Computed values

With derived from HSE06, and from the study of self-trapping (r²SCAN, with the carrier's self-interaction removed), with any spin-orbit correction, we obtain for strontium copper oxide (Sr4Cu2O7) (#65) a theoretical band gap (including any spin-orbit correction) minus the self-trapped electron level depth of 1.29 eV.